{"formula": "ZrO2", "sg": "Pca21", "case": "lithium on the zirconium site (Li(Zr))", "xc": "r2SCAN meta-GGA", "remark": "this charge state isn't settled", "Bader charge on Li for defect charge state q = +2 [e]": 0.90}